DFT results

A Zn atom (bonded to 4 O; 2.39 Å from the defect) at interstitial H (charge +1; as a hydroxyl; nearest metals Zn at 2.3 Å, Zn at 2.4 Å, Ga at 2.4 Å, Ga at 2.5 Å and In at 3.0 Å) in amorphous In-Ga-Zn oxide (In:Ga:Zn = 2:3:1) was studied in r²SCAN (remark: such values missed their lab check; a learned potential made the glass), where its ⁶⁷Zn quadrupole coupling constant (C_Q) equals 10.7 MHz and its EFG asymmetry parameter η equals 0.46. an O vacancy near the interface of amorphous Al2O3 on monolayer MoS2 (3.7 Å into the amorphous Al2O3 from interface 1, total charge +1, reaction: H in the O vacancy → the vacancy + H on a nearby anion) was studied in HISS + transition-state theory with a kT/h prefactor (remark: one path at one site in one model; not checked against measurements), where its decadic logarithm of the forward rate constant in 1/s, corrected for zero-point energy, at 125 °C equals -29.5, its decadic logarithm of the forward rate constant in 1/s, corrected for zero-point energy, at 400 °C equals -12.0, its log10 k_−1 (k_−1 in s⁻¹, reverse step, ZPE-corrected) at 125 °C equals 10.3 and its log10 k_−1 (k_−1 in s⁻¹, reverse step, ZPE-corrected) at 400 °C equals 11.6. A Zn atom (with a share of the trapped electrons; neighbours O at 2.08 and 2.21 Å; H at 1.69 Å; nearest metal Ga at 2.52 Å; 1.36 Å from the defect) at an O vacancy holding one H (charge -1; as H on metal; the missing O was bonded to 1 Ga and 2 Zn; nearest metals Zn at 1.4 Å, Ga at 1.6 Å, Zn at 2.3 Å, Zn at 3.2 Å and Zn at 3.3 Å) in amorphous Ga-Zn oxide (Ga:Zn = 1:2) was studied in r²SCAN (remark: not checked against measurements; a learned potential made the glass; metals trap two of the electrons, and in HSE06 such forms are almost never as stable as charge +1; without the cell's charged background, about 0.2 eV higher per unit of positive charge; with the core hole its sign may differ), where its Zn 1s BE shift (initial state only) vs. mean Zn BE of the defect-free film equals 1.00 eV and its Zn 1s binding energy shift in the initial-state approximation, relative to the same atom without the defect equals 1.11 eV. Within PBE0-D3(BJ) on r2SCAN+rVV10 geometries, the reaction Si-O + CH3OH → Si-OCH3 + H-O of one molecule with one Si-O bond in OSG network (SiCOH) of composition Si30C10O55H30 with a third as many CH3 groups as silicon atoms (at one 1.63 Å bond picked for a low product, with the attacked Si bonded to 3 O and 1 C, and the leaving O to 2 Si at an angle of 151° to the bond) (remark: the same calculation in r2SCAN+rVV10 missed its lab check on reaction energies; the glass is a bond-switching model) is found to have an energy of the product minus that of the free molecule plus the empty glass of -0.78 eV. the reaction Ir(hfac)(CO)2* → Ir(CO)2* + hfac* on Ir(111) precovered with 4.3 C2H5 per nm² (1.61 nm² cell, hfac: hexafluoroacetylacetonate) was studied in optB88-vdW//rev-vdW-DF2 (remark: the same calculation in rev-vdW-DF2 missed its lab check on clean surfaces' barriers; the barrier may be too high, as the path starts above the reactants' lowest state; any barrier to entering the layer is left out), where its TS energy vs. gas-phase reactant equals 0.26 eV. isolated Mo adatom on an unsupported MoSi2N4 monolayer was studied in HSE (remark: not checked against measurements), where its binding energy of the free neutral atom to the sheet (positive if bound) equals 0.01 eV. An N atom (bonded to H and 2 C, and to Co of the surface) of intact adsorbed HNMe2 on pristine Co(0001) (coverage 1.19 per nm²) was studied in r2SCAN on r2SCAN+rVV10 geometries, where its ground-state Bader charge of N equals -1.14 e, its Bader charge on N in the core-hole state, including the charge of the hole equals -1.21 e and its change in adsorbate Bader electron population from the ground state to the core-hole state (overestimates electron transfer) equals 0.40. Within rev-vdW-DF2, Sn4 supported on trimethylsilylated α-cristobalite SiO2(101) with OSiMe3 and OH surface densities of 2.4 and 2.4 nm⁻², respectively (lowest form found, unreacted with the surface) (remark: the same calculation in r2SCAN+rVV10 missed its lab check; an atom lies within the surface; may include a change of the surface itself; includes the cost of raising sunken adatoms to the surface) is found to have an island binding energy per atom with respect to well-separated adatoms (> 0 if bound) of 1.80 eV and a reaction energy for cluster(N) → cluster(N−1) + isolated adatom, all adsorbed of 2.97 eV. Within r²SCAN, HfO2 in the tetragonal P42/nmc phase with 6.25% aluminum and 3.12% tungsten substitution on the cation sublattice (stress-free, one quasi-random Hf29Al2WO64 cell) (remark: the same calculation in r2SCAN+rVV10 missed its lab check; the tetragonal cell is distorted, and is tetragonal only on average) is found to have a direction-averaged clamped-strain static permittivity of 24.3, an ε_min^S (static, smallest principal value) of 16.4, an intermediate principal clamped static permittivity ε^S of 26.3 and a highest principal static relative permittivity at constant strain of 30.4. The etch step (*N)2(*NH)Hf(NH2) + HCl(g) → (*N)2(*NH)HfCl + NH3(g) (HCl replacing NH2; Hf in place of the reacting Si atom; the site also has a dative bond to *NH) on β-Si3N4(0001) with surface group densities of 6.0 nm⁻² for NH2 and 6.0 nm⁻² for NH (1.50 nm² cell) was studied in r2SCAN+rVV10, where its HOMO level of the slab before the etch step (E_vac = 0) equals -4.28 eV, its LUMO level of the slab before the etch step (E_vac = 0) equals -0.64 eV, its slab HOMO energy vs. vacuum after reaction, with any gas-phase product removed equals -4.75 eV and its E_LUMO − E_vac of the slab (after the step, any gaseous product desorbed) equals -0.83 eV. Within r2SCAN+rVV10+SOC, substrate-free 1L 2H-MoTe2 containing an intralayer Mn interstitial (remark: such values missed their lab check) is found to have a (+/0) donor level above the valence band of 0.12 eV, a (+/0) donor level below the conduction band of 0.92 eV, a vacuum-aligned ε(+1/0) of -4.82 eV, a (0/-) acceptor level above the valence band of 1.15 eV, a (0/-) acceptor level below the conduction band of -0.11 eV and a vacuum-aligned ε(0/-1) of -3.80 eV. Within PBE0-D3(BJ) on r2SCAN+rVV10 geometries, the reaction B-N + CH3OH → B-OCH3 + H-N of one molecule with one B-N bond in H-containing amorphous SiBCN (8 at.% H, simulated as Si28B24N54C8H10) (at one 1.51 Å bond picked as typical, with the attacked B bonded to 2 N and 1 C, and the leaving N to 1 B and 2 Si at angles of 124° and 140° to the bond) (remark: the same calculation in r2SCAN+rVV10 missed its lab check on reaction energies; the glass is a bond-switching model; this glass's gap and easiest reactions may be those of defects; the attacked bond doesn't fully break) is found to have an energy of the product minus that of the free molecule plus the empty glass of -0.01 eV. Within PBEsol with a finer k-mesh on r2SCAN+rVV10 geometries, a zero-bias MIM junction of FE ZrO2(111) (Pca2_1) with Ru(0001) on both sides (6 cation planes thick, hcp Ru strained to fit the film, abrupt single-domain model, polarization counted from cubic fluorite, polarized from bottom to top, with one O vacancy just under cation plane 3 from the bottom (by its place in the cubic fluorite), on a site that is fourfold in the bulk, one per 46 Å², neutral cell) (remark: not checked against measurements) is found to have a formation energy of a vacancy with respect to O2 at 0 K, without correction of 5.88 eV. A Zn atom (neighbours O at 1.90, 1.92, 1.96 and 2.38 Å; nearest metal Zn at 2.58 Å; 2.24 Å from the defect) at an O vacancy (charge +2; the missing O was bonded to 4 Zn; nearest metals Zn at 1.6 Å, Zn at 1.9 Å, Zn at 2.2 Å, Zn at 2.5 Å and Zn at 3.1 Å) in non-crystalline Ga-Zn oxide of metal composition Ga:Zn = 1:5 was studied in LAK ΔSCF on r2SCAN geometries (remark: not checked against measurements; a learned potential made the glass; includes a lasting rearrangement of the glass; without the cell's charged background, about 0.2 eV higher per unit of positive charge), where its Zn 2p binding energy relative to the average for zinc in the defect-free film equals 0.63 eV. Within RPBE ΔSCF on r2SCAN+rVV10 geometries, a Si atom (in a molecule with no bond to the surface; bonded to 3 H and N) of intact adsorbed SiH3(NiPr2) on pristine Rh(111) (coverage 1.01 per nm²) (remark: not checked against measurements; at best metastable, as a reacted form is lower; the hole is probably overscreened in this small cell; a charge-transfer final state, so the main line may lie higher) is found to have a vacuum-referenced Si 2p3/2 BE shift (adsorbate-free substrate's work function added) from the gas-phase SiH3(NiPr2) value for Si with bonds to 3 H and N of -0.33 eV. Within optB88-vdW on rev-vdW-DF2 geometries, an ordered monolayer of the sulfonic acid C6H6O3S (R-SO3H → RSO3* + H*, R = phenyl, H* on a surface anion) on bare tetragonal SrTiO3(001), SrO-ended (3.3 molecules per nm², 1 per cell) (remark: this kind of calculation missed its lab check; such changes were mostly too negative) is found to have a surface-dipole contribution to the work function change on coating (vacuum-level step, no band bending) of 0.92 eV.